Computed values

transition-state theory with Eckart tunneling on PW6B95-D3(BJ)//ωB97X-D3(BJ) gives the reaction of InCl3 with HBr to form InBrCl2 and HCl in the gas phase (remark: the same calculation in ωB97M-V missed its lab check on rates; overstated, as the saddle lies below the reactants) a log10 of the high-pressure-limit rate constant (cm³ molecule⁻¹ s⁻¹) at 100 °C of -11.0, a log10 of the high-pressure-limit rate constant (cm³ molecule⁻¹ s⁻¹) at 200 °C of -11.4, a log10 of the high-pressure-limit rate constant (cm³ molecule⁻¹ s⁻¹) at 300 °C of -11.6 and a log10 of the high-pressure-limit rate constant (cm³ molecule⁻¹ s⁻¹) at 400 °C of -11.8.
transition-state theory with Eckart tunneling on PW6B95-D3(BJ)//ωB97X-D3(BJ) predicts that the gas-phase reaction Mo(MeCp)(CO)(NO) + SiF(OH)(OSiH3)2 → MoH(OSiF(OSiH3)2)(MeCp)(CO)(NO) (second reactant: a molecular model of a silanol beside a fluoride; surface modeled: silica) (remark: not checked against measurements; overstated, as the saddle lies below the reactants) has a log10 of the high-pressure-limit rate constant (cm³ molecule⁻¹ s⁻¹) at 100 °C of -13.4, a log10 of the high-pressure-limit rate constant (cm³ molecule⁻¹ s⁻¹) at 200 °C of -14.3, a log10 of the high-pressure-limit rate constant (cm³ molecule⁻¹ s⁻¹) at 300 °C of -14.9 and a log10 of the high-pressure-limit rate constant (cm³ molecule⁻¹ s⁻¹) at 400 °C of -15.3.
transition-state theory with Eckart tunneling on ωB97M-V//ωB97X-D3(BJ) gives the gas-phase reaction of SiH2Cl2 and Si(CH3)3(N(CH3)2) yielding SiHCl2N(CH3)2 and SiH(CH3)3 (remark: not checked against measurements; part of the path wasn't followed, so the barrier may be higher) a log10 of the high-pressure-limit rate constant (cm³ molecule⁻¹ s⁻¹) at 100 °C of -30.0, a log10 of the high-pressure-limit rate constant (cm³ molecule⁻¹ s⁻¹) at 200 °C of -27.1, a log10 of the high-pressure-limit rate constant (cm³ molecule⁻¹ s⁻¹) at 300 °C of -25.3 and a log10 of the high-pressure-limit rate constant (cm³ molecule⁻¹ s⁻¹) at 400 °C of -23.9.
transition-state theory with Eckart tunneling on PBE0-D3(BJ)//ωB97X-D3(BJ) gives the abstraction reaction Ta(CH3)3Cl2 + CH3 → Ta(CH2)(CH3)2Cl2 + CH4 in the gas phase (remark: not checked against measurements) a log10 of the high-pressure-limit rate constant (cm³ molecule⁻¹ s⁻¹) at 100 °C of -15.3, a log10 of the high-pressure-limit rate constant (cm³ molecule⁻¹ s⁻¹) at 200 °C of -14.7, a log10 of the high-pressure-limit rate constant (cm³ molecule⁻¹ s⁻¹) at 300 °C of -14.3 and a log10 of the high-pressure-limit rate constant (cm³ molecule⁻¹ s⁻¹) at 400 °C of -14.0.
transition-state theory with Eckart tunneling on PW6B95-D3(BJ)//ωB97X-D3(BJ) predicts that the reaction of WBr4I with HI to form WBr3I2 and HBr in the gas phase (remark: the same calculation in ωB97M-V missed its lab check on rates; strong spin-orbit coupling is left out) has a log10 of the high-pressure-limit rate constant (cm³ molecule⁻¹ s⁻¹) at 100 °C of -15.7, a log10 of the high-pressure-limit rate constant (cm³ molecule⁻¹ s⁻¹) at 200 °C of -15.3, a log10 of the high-pressure-limit rate constant (cm³ molecule⁻¹ s⁻¹) at 300 °C of -15.0 and a log10 of the high-pressure-limit rate constant (cm³ molecule⁻¹ s⁻¹) at 400 °C of -14.8.
transition-state theory with Eckart tunneling on CCSD(T)//ωB97X-D3(BJ) gives the reaction of WH(O)2Cl with H2 to form WH2(O)2 and HCl in the gas phase (remark: the same calculation in ωB97M-V missed its lab check on rates; its basis overbinds saddles with such heavy atoms, so the barrier is probably too low) a log10 of the high-pressure-limit rate constant (cm³ molecule⁻¹ s⁻¹) at 100 °C of -31.5, a log10 of the high-pressure-limit rate constant (cm³ molecule⁻¹ s⁻¹) at 200 °C of -27.4, a log10 of the high-pressure-limit rate constant (cm³ molecule⁻¹ s⁻¹) at 300 °C of -24.7 and a log10 of the high-pressure-limit rate constant (cm³ molecule⁻¹ s⁻¹) at 400 °C of -22.8.
transition-state theory with Eckart tunneling on r2SCAN-D4//ωB97X-D3(BJ) predicts that the gas-phase abstraction Ni(Me-amd)2 + CH3 → Ni(CH3NC(CH3)NCH2)(Me-amd) + CH4 (Me-amd: N,N'-dimethylacetamidinate) (remark: not checked against measurements) has a log10 of the high-pressure-limit rate constant (cm³ molecule⁻¹ s⁻¹) at 100 °C of -14.3, a log10 of the high-pressure-limit rate constant (cm³ molecule⁻¹ s⁻¹) at 200 °C of -14.0, a log10 of the high-pressure-limit rate constant (cm³ molecule⁻¹ s⁻¹) at 300 °C of -13.7 and a log10 of the high-pressure-limit rate constant (cm³ molecule⁻¹ s⁻¹) at 400 °C of -13.6.
transition-state theory with Eckart tunneling on PW6B95-D3(BJ)//ωB97X-D3(BJ) gives the gas-phase ligand-exchange reaction GaF3 + GeH4 → GaHF2 + GeH3F (remark: not checked against measurements) a log10 of the high-pressure-limit rate constant (cm³ molecule⁻¹ s⁻¹) at 100 °C of -16.1, a log10 of the high-pressure-limit rate constant (cm³ molecule⁻¹ s⁻¹) at 200 °C of -15.3, a log10 of the high-pressure-limit rate constant (cm³ molecule⁻¹ s⁻¹) at 300 °C of -14.8 and a log10 of the high-pressure-limit rate constant (cm³ molecule⁻¹ s⁻¹) at 400 °C of -14.4.